RPA@r²SCAN gives PbB2GeO6 in R-3, No. 148 a formation energy of -2.15 eV/atom. WC predicts that Y2ScRh3 in P4/mmm, No. 123 (remark: doubtful: it includes the strain energy of another functional's geometry) has a formation energy of -0.87 eV/atom. r2SCAN predicts that AgCuTlInTe4 in I-4, No. 82 has a formation energy of -0.27 eV/atom. HSE06 predicts that MgCdPb2N4 in I-4 has a formation energy of 0.45 eV/atom. r2SCAN predicts that Cu3TaSe3Te in R3m, No. 160 has a formation energy of -0.53 eV/atom. LDA predicts that Ag3AuIn8 in Pm-3m, No. 221 has a formation energy of -0.12 eV/atom. GAM gives IrSiTe in P21/c, No. 14 a formation energy of -0.20 eV/atom. r2SCAN predicts that LuPd2Ag in P4/mmm, No. 123 has a formation energy of -0.75 eV/atom. rSCAN gives HfMoGa in I4mm a formation energy of -0.26 eV/atom. LAK predicts that ordered In0.5Al0.5P0.5Sb0.5 in P2221, No. 17 (remark: doubtful: it includes the strain energy of another functional's geometry) has a formation energy of -0.35 eV/atom. r2SCAN predicts that MgCdZnSe3 in P63mc has a formation energy of -1.00 eV/atom. r2SCAN predicts that CaSrSb in I4/mmm, No. 139 has a formation energy of -0.97 eV/atom. r²SCAN+SOC predicts that Ag5Cu in P-3m1, No. 164 has a formation energy of 0.05 eV/atom. HSE06 gives Cu2Sn in P-3m1, No. 164 a formation energy of 0.10 eV/atom. PBEsol predicts that LaNiGe in P-6m2, No. 187 has a formation energy of -0.72 eV/atom. MS1 gives LaNaOSe in P4/nmm, No. 129 a formation energy of -2.43 eV/atom. HSE06 predicts that ordered Zn0.5Cd0.5Se in P-4m2, No. 115 has a formation energy of -0.81 eV/atom. PBEsol+D3 predicts that LiKSO4 in I-4, No. 82 has a formation energy of -2.00 eV/atom. PBEsol predicts that Zn2SnO4 in I-42m, No. 121 has a formation energy of -1.39 eV/atom. r²SCAN-L predicts that ZnLaYAl in F-43m, No. 216 has a formation energy of -0.38 eV/atom. MACE-MPA-0 (machine-learned potential) predicts that TlInRuH6 in P312, No. 149 has a formation energy of -0.01 eV/atom. mBEEF gives HfTaB4 in P6/mmm a formation energy of -0.82 eV/atom. PBEsol predicts that Cu2ZrS3 in C2/m, No. 12 has a formation energy of -0.93 eV/atom. HSE06 gives Cs2N3I in P4/mbm, No. 127 a formation energy of -0.65 eV/atom.